Computed values

With HSE06 ΔSCF on r²SCAN+rVV10 geometries, we obtain for an In atom (bonded to 3 C, and to O of the surface) of intact adsorbed InMe3 on hydroxylated α-Al2O3(0001) slab carrying 15.3 bridging OH groups per square nanometer of surface (θ = 0.73 nm⁻²) (remark: not checked against measurements) an In 3d5/2 BE shift (ref. In with 3 C neighbors in InMe3 gas) of -2.04 eV. With PBEsol ΔSCF on r²SCAN+rVV10 geometries, we obtain for a surface In atom (bonded to 3 O, and to C of the adsorbate; 0.5 Å below the adsorbate-free surface's top heavy atom) beside reacted ZnMe2 (split into CH3Zn (on O) and CH3 (on In)) on bare amorphous InGaZnO4 (coverage 0.86 per nm²) (remark: its lab check passed, but had no case like this; one small patch, and a learned potential made the glass; other products may be lower) a XPS chemical shift of In 3d5/2 from the substrate component of -0.02 eV. With PBEsol ΔSCF on r²SCAN+rVV10 geometries, we obtain for an In atom (bonded to 3 C, and to N of the surface) of intact adsorbed InMe3 on β-Si3N4(0001) with 6.0 NH2 and 6.0 NH per nm² (coverage 0.67 per nm²) (remark: not checked against measurements) an In 3d5/2 BE shift (ref. In with 3 C neighbors in InMe3 gas) of -2.86 eV. Calculations on an In atom (in Cl2In; bonded to 2 Cl, and to 3 Ir of the surface) of reacted InCl3 (split into Cl2In (on Ir) and Cl (on Ir)) on uncovered (111) face of iridium (θ = 0.98 nm⁻²) with PBEsol ΔSCF on r²SCAN+rVV10 geometries (remark: not checked against measurements; other products may be lower) yield an indium 3d5/2 core-electron binding energy shift (ΔCEBE) from In bonded to 3 Cl in gaseous InCl3, after addition of the work function of the surface without adsorbate of -3.58 eV. Calculations on a surface In atom (bonded to 5 O, and to N of the adsorbate; 1.0 Å below the adsorbate-free surface's top heavy atom) beside the adsorbed product of the step O-H* + Hf(NEtMe)4 → O-Hf(NEtMe)3* + HNEtMe on hydroxylated bixbyite In2O3(111), with 3.4 bridging OH per nm² (coverage 0.56 per nm²) with r²SCAN ΔSCF on r²SCAN+rVV10 geometries (remark: its lab check passed, but had no case like this; the product may have lower forms) yield a XPS chemical shift of In 3d5/2 from the substrate component of 0.01 eV, an In 3d5/2 initial-state shift vs. the substrate line of 0.00 eV and a final-state contribution to the In 3d5/2 core-level shift relative to the substrate peak of 0.01 eV. Calculations on an In atom (in CH3In; bonded to C, and to 3 Cu of the surface) of reacted InMe3 (split into CH3In (on Cu) and 2 × CH3 (on Cu)) on uncovered (111) face of copper (θ = 1.14 nm⁻²) with PBEsol ΔSCF on r²SCAN+rVV10 geometries (remark: not checked against measurements; other products may be lower) yield a core-level In 3d5/2 binding-energy shift (relative to In bonded to 3 C in gaseous InMe3, after adding the adsorbate-free surface's work function) of -1.46 eV. With r²SCAN ΔSCF on r²SCAN+rVV10 geometries, we obtain for an In atom (bonded to 3 Cl) of gaseous indium trichloride (InCl3) (free molecule) (remark: its lab check passed, but lacked some of these elements) an In 3d5/2 BE shift (ref. In with 3 C neighbors in InMe3 gas) of 2.80 eV, an initial-state part of the In 3d5/2 shift (relative to In bonded to 3 C in gaseous InMe3) of 2.69 eV and a final-state (screening) part of the In 3d5/2 shift (relative to In bonded to 3 C in gaseous InMe3) of 0.11 eV. With r²SCAN ΔSCF on r²SCAN+rVV10 geometries, we obtain for an In atom (in C2H6In; bonded to 2 C, and to Ge of the surface) of reacted InMe3 (split into C2H6In (on Ge) and CH3 (on Ge)) on clean Ge(100)-p(2×2) with buckled dimers (θ = 0.78 nm⁻²) (remark: not checked against measurements; other products may be lower) an In 3d5/2 BE shift (ref. In with 3 C neighbors in InMe3 gas) of -1.23 eV, an initial-state part of the In 3d5/2 shift (relative to In bonded to 3 C in gaseous InMe3) of 1.11 eV and a final-state (screening) part of the In 3d5/2 shift (relative to In bonded to 3 C in gaseous InMe3) of -2.34 eV. Calculations on an In atom (bonded to 3 C) of gaseous triethylindium (InEt3) (isolated molecule) with r²SCAN ΔSCF on r²SCAN+rVV10 geometries (remark: its lab check passed, but lacked some of these elements) yield an In 3d5/2 BE shift (ref. In with 3 C neighbors in InMe3 gas) of -0.36 eV, an initial-state part of the In 3d5/2 shift (relative to In bonded to 3 C in gaseous InMe3) of -0.13 eV and a final-state (screening) part of the In 3d5/2 shift (relative to In bonded to 3 C in gaseous InMe3) of -0.23 eV. With r²SCAN ΔSCF on r²SCAN+rVV10 geometries, we obtain for a surface In atom (bonded to 3 P, and to O of the adsorbate; 0.5 Å below the adsorbate-free surface's top heavy atom) beside intact adsorbed EtOH on pristine InP(110) (θ = 0.68 nm⁻²) (remark: its lab check passed, but had no case like this) a XPS chemical shift of In 3d5/2 from the substrate component of 0.11 eV, an In 3d5/2 initial-state shift vs. the substrate line of -0.15 eV and a final-state contribution to the In 3d5/2 core-level shift relative to the substrate peak of 0.26 eV. Calculations on an In atom (bonded to 3 C, and to O of the surface) of intact adsorbed InMe3 on α-quartz SiO2(0001) with 9.7 geminal silanols per nm² (coverage 0.70 per nm²) with r²SCAN ΔSCF on r²SCAN+rVV10 geometries (remark: not checked against measurements) yield an In 3d5/2 BE shift (ref. In with 3 C neighbors in InMe3 gas) of -1.02 eV, an initial-state part of the In 3d5/2 shift (relative to In bonded to 3 C in gaseous InMe3) of -0.22 eV and a final-state (screening) part of the In 3d5/2 shift (relative to In bonded to 3 C in gaseous InMe3) of -0.80 eV. With HSE06 ΔSCF on r²SCAN+rVV10 geometries, we obtain for an In atom (in C2H6In; bonded to 2 C, and to F of the surface) of reacted InMe3 (split into C2H6FIn (with F from the slab, with no bond to the surface) and CH3 (on Si)) on 2×1-reconstructed Si(100) slab with both atoms of every dimer singly F-terminated (θ = 0.85 nm⁻²) (remark: not checked against measurements; other products may be lower) an In 3d5/2 BE shift (ref. In with 3 C neighbors in InMe3 gas) of 0.72 eV. Calculations on an In atom (bonded to O and 2 C) of gaseous isopropoxodimethylindium (InMe2(OiPr)) (isolated molecule) with HSE06 ΔSCF on r²SCAN+rVV10 geometries (remark: its lab check passed, but lacked some of these elements) yield an In 3d5/2 BE shift (ref. In with 3 C neighbors in InMe3 gas) of 0.26 eV. Calculations on an In atom (in CH3In; bonded to C, and to 2 N of the surface) of reacted InMe3 (split into CH3In (on N) and 2 × CH3 (on Al)) on bare AlN(10-10) (coverage 1.08 per nm²) with HSE06 ΔSCF on r²SCAN+rVV10 geometries (remark: not checked against measurements; other products may be lower) yield an In 3d5/2 BE shift (ref. In with 3 C neighbors in InMe3 gas) of -0.22 eV. Calculations on an In atom (in C2H6In; bonded to 2 C, and to 3 Rh of the surface) of the adsorbed product of the step InMe3 → InMe2* + Me* on uncovered (111) face of rhodium (θ = 1.01 nm⁻²) with r²SCAN ΔSCF on r²SCAN+rVV10 geometries (remark: not checked against measurements; the product may have lower forms) yield a core-level In 3d5/2 binding-energy shift (relative to In bonded to 3 C in gaseous InMe3, after adding the adsorbate-free surface's work function) of -2.03 eV, an initial-state part of the In 3d5/2 shift (relative to In bonded to 3 C in gaseous InMe3, after adding the adsorbate-free surface's work function) of 0.92 eV and a final-state (screening) part of the In 3d5/2 shift (relative to In bonded to 3 C in gaseous InMe3, after adding the adsorbate-free surface's work function) of -2.95 eV. Calculations on an In atom (in CH3In; bonded to C, and to N and Ga of the surface) of reacted InMe3 (split into CH3In (on Ga and N), CH3 (on N) and CH3 (on Ga)) on pristine GaN(10-10) (θ = 1.01 nm⁻²) with r²SCAN ΔSCF on r²SCAN+rVV10 geometries (remark: not checked against measurements; other products may be lower) yield an In 3d5/2 BE shift (ref. In with 3 C neighbors in InMe3 gas) of -0.59 eV, an initial-state part of the In 3d5/2 shift (relative to In bonded to 3 C in gaseous InMe3) of 1.24 eV and a final-state (screening) part of the In 3d5/2 shift (relative to In bonded to 3 C in gaseous InMe3) of -1.83 eV. With RPBE ΔSCF on r²SCAN+rVV10 geometries, we obtain for an In atom (bonded to 3 Br) of gaseous indium tribromide (InBr3) (free molecule) (remark: its lab check passed, but lacked some of these elements) an In 3d5/2 BE shift (ref. In with 3 C neighbors in InMe3 gas) of 2.26 eV. With r²SCAN ΔSCF on r²SCAN+rVV10 geometries, we obtain for an In atom (in C2H6In; bonded to 2 C, and to 2 O of the surface) of reacted InMe3 (split into C2H6In (on O) and CH3 (on Zn)) on hydroxylated wz-ZnO(0001) (5.6 μ-OH nm⁻²) (θ = 0.92 nm⁻²) (remark: not checked against measurements; the slab has an unscreened polarization field; other products may be lower) an In 3d5/2 BE shift (ref. In with 3 C neighbors in InMe3 gas) of -3.00 eV, an initial-state part of the In 3d5/2 shift (relative to In bonded to 3 C in gaseous InMe3) of -1.93 eV and a final-state (screening) part of the In 3d5/2 shift (relative to In bonded to 3 C in gaseous InMe3) of -1.07 eV. Calculations on an In atom (bonded to 6 N) of gaseous tris(N,N'-diisopropylformamidinato)indium (In(iPr-fmd)3) (free molecule) with HSE06 ΔSCF on r²SCAN+rVV10 geometries (remark: its lab check passed, but lacked some of these elements) yield an In 3d5/2 BE shift (ref. In with 3 C neighbors in InMe3 gas) of -1.26 eV.